First-principles data

[r²SCAN+rVV10] ZrO2:Al (Pca2₁, 12.5% cation-site substitution, 3.12% of O sites vacant for charge balance), in-plane cell vectors of the polar phase's (111) plane scaled by +2% biaxial strain, own orientation of lowest energy, one special quasi-random Zr28Al4O62 cell (remark: not checked against measurements; the best-oriented polar phase is strongly distorted): min(a_pc, b_pc, c_pc) = 5.053 Å, b_pc (a_pc ≤ b_pc ≤ c_pc) = 5.103 Å, maximum pseudocubic lattice parameter = 5.262 Å
[r²SCAN] Pca21-phase HfO2 doped with 12.5% La and 6.25% Si (cation-site basis) and containing 3.12% compensating O vacancies (O-site basis), at zero stress, single quasirandom Hf26La4Si2O62 supercell without domain walls, tensor axes: 1 long axis, 3 along P (P = 0 in fluorite) (remark: not checked against measurements): elastic constant C11 = 285 GPa, elastic constant C22 = 342 GPa, elastic constant C33 = 328 GPa, elastic constant C23 = 128 GPa, elastic constant C13 = 93 GPa, elastic constant C12 = 131 GPa
[DD-PBE0 on HSE06 geometries] gallium mononitride, zinc–zinc defect pair (ZnGa–ZnGa), charge 0, spin 1, about Cs symmetry, nucleus: Ga with 4 N at 1.93 to 1.94 Å, 1.93 Å from the atom with the most spin (remark: probably depends on the cell's size; the isotropic part lacks core polarization): ⁶⁹Ga isotropic hyperfine coupling = -59.7 MHz, dipolar hyperfine coupling T(⁶⁹Ga) (A∥ = A_iso + 2T) = 1.48 MHz
[r²SCAN-D4//ωB97X-D3(BJ)] reactant complex of the gas-phase protolysis Ru(Me-amd)2(CO)2 + N2H4 → Ru(Me-amd)(NH2NH)(CO)2 + HMe-amd, singlet; HMe-amd: N,N'-dimethylacetamidine, Me-amd: N,N'-dimethylacetamidinate (remark: not checked against measurements): enthalpy relative to the separated reactants at 298 K = -35.9 kJ/mol
[rev-vdW-DF2] bare (-111) surface of the monoclinic polymorph of HfO2, ordered monolayer of the phosphonic acid C7H9O3P (R-PO(OH)2 → RPO3H* + H*, R = benzyl, H* on a surface anion), grafting density 4.58 molecules/nm², 2 per simulation cell (remark: this kind of calculation missed its lab check; such changes were mostly too negative; a proton has passed between the heads, so the equation gives their average form): work function shift ΔΦ on coating (vacuum-level step, excluding band bending) = -1.19 eV
[r²SCAN] amorphous mixed oxide of indium, gallium and zinc in the atomic proportions 1:1:2, O atom (bonded to 1 In, 1 Ga and 2 Zn; 3.05 Å from the defect) at an O vacancy holding one H (charge -1; as H on metal; the missing O was bonded to 1 In, 1 Ga and 2 Zn; nearest metals In at 2.0 Å, Zn at 2.0 Å, Zn at 2.1 Å, Ga at 2.2 Å and Zn at 3.4 Å) (remark: not checked against measurements; a learned potential made the glass; metals trap two of the electrons, and in HSE06 such forms are almost never as stable as charge +1; without the cell's charged background, about 0.2 eV higher per unit of positive charge; with the core hole its sign may differ): ΔE_B(O 1s, initial state) with respect to the pristine-film O average = 0.61 eV, initial-state O 1s core-level shift (CLS) from the same atom's binding energy in the pristine structure = -0.12 eV
[r²SCAN] ZnTe (F-43m) with P on 6.25% of the Te sites (1.1×10²¹ cm⁻³), periodic array of neutral dopants, at the undoped r2SCAN+rVV10 lattice, no spin-orbit coupling (remark: not checked against measurements): Fermi-surface band velocity as a fraction of the undoped band's, corrected for folding by the dopant superlattice = 0.97, band-unfolding weight on the Fermi surface = 94 %, P-derived fraction of the band at the Fermi level E_F = 6.1 %, projection of the pristine host band onto the atom the dopant replaces, at the Fermi surface = 5.2 %
[GGA-PBEsol] Ag-doped, O-deficient tetragonal HfO2 (P42/nmc) with Ag on 6.25% of cation sites and compensating vacancies on 4.69% of O sites, zero stress, one Hf30Ag2O61 special quasirandom structure (SQS) (remark: the same calculation in r2SCAN+rVV10 missed its lab check; the tetragonal cell is distorted, and is tetragonal only on average): one third of the trace of the static dielectric tensor at fixed strain = 27.6, smallest eigenvalue of the static ε_r tensor at zero strain change = 23.8, intermediate principal static dielectric constant (strain-clamped) = 26.3, largest principal low-frequency dielectric constant, clamped (fixed strain) = 32.7
[r²SCAN] amorphous mixed oxide of indium, gallium and zinc in the atomic proportions 1:3:2, In atom (bonded to 6 O at 2.08 to 2.42 Å), melt-quench model no. 8, without defects (remark: such values missed their lab check, which had only other elements; a learned potential made the glass): QCC C_Q for In-115 = -109 MHz, asymmetry η_Q of the quadrupole coupling tensor = 0.81
[optB88-vdW//rev-vdW-DF2] reaction Al(C2H5)3* → Al(C2H5)2* + C2H5* on Al-terminated RuAl(100) precovered with 2.5 Me-amd per nm², 1.61 nm² cell, Me-amd: N,N'-dimethylacetamidinate (remark: the same calculation in rev-vdW-DF2 missed its lab check on clean surfaces' barriers; the layer rearranges into a higher form than its reference, and a lower one may exist): reaction barrier measured from the adsorbed reactant = 0.84 eV, E_TS − E(gas-phase reactant) = -0.27 eV
[r²SCAN+rVV10//rev-vdW-DF2] Al(CH3)2Cl on Me-amd-precovered Al/Sc-terminated Al3Sc(111) (2.5 Me-amd/nm²), 2.03 nm² cell, Me-amd: N,N'-dimethylacetamidinate (remark: the same calculation in rev-vdW-DF2 missed its lab check on clean surfaces): adsorbate binding energy (negative = attractive) = -1.33 eV
[r²SCAN+rVV10] (110) surface of germanium with every outermost atom terminated by a single hydrogen atom, etch step (*Ge)(*GeH)2GeH + Br(g) → (*Ge)(*GeH)2Ge• + HBr(g) (Br• taking H), simulation cell of 1.36 nm² (remark: not checked against measurements; other bonds change too): desorption energy of the gas-phase product = 0.29 eV